Calculated properties

LaRuRh in No. 74 / PBEsol / bulk modulus: 155 GPa
Sc3Cu2 in No. 139, at 4 GPa / r2SCAN+SOC / theoretical band gap: 0.00 eV
Ga2AlBN4 in No. 111 / PET-OMat-S (machine-learned potential) / bulk modulus: 209 GPa
MgCuAl in No. 63 / GAM (remark: doubtful: it relaxed to a cell whose proportions differ from the given one's by over 8%; without LO-TO splitting) / highest zone-center phonon: 447 cm-1
1T-hafnium disulfide in No. 164, -1.5% uniaxial strain along [11-20] / QSGW / theoretical band gap: 2.17 eV [expt.: unstrained HfS2 (P-3m1): band gap 1.9 eV]
ZrAgAl in No. 187 / PET-OMAD-S (machine-learned potential) / bulk modulus: 104 GPa
BaPdSnSi2 in No. 107 / rev-vdW-DF2 / density of states within about 0.2 eV of the Fermi level: 0.374 states/eV per atom
Hg2SiTe4 in I-42m / PBEsol / theoretical smallest direct gap: 0.685 eV
YbHgSn in No. 186, +2% biaxial strain in the (0001) plane / PBEsol / volume: 25.5 Å³/atom
W4Nb3 in No. 160 / SOGGA11 / volume: 16.7 Å³/atom
SrPt3Si2 in No. 191 / PBEsol / lowest optical phonon at the zone centre (negative if imaginary): -30.98 cm⁻¹
Ga5Al2As4Sb3 in No. 160 / SevenNet-0 (machine-learned potential) / formation energy: -0.27 eV/atom
YScAl2N4 in No. 12 / LMBJ / theoretical band gap: 1.73 eV
Pt2AgIn in No. 123 / HSE06 / elastic constant C13: 141.6 GPa / elastic constant C33: 230.4 GPa / elastic constant C44: 74.91 GPa / Poisson's ratio (Hill average): 0.343 / longitudinal speed of sound in a polycrystal: 4.035 km/s / transverse speed of sound in a polycrystal: 1.974 km/s
La4Te3SeCl4 in No. 42 / r2SCAN+D3(BJ) / mean distance from Te to its 4 nearest neighbours: 3.198 Å
Ti2HfNi in No. 123 / PBEsol / bulk modulus: 136 GPa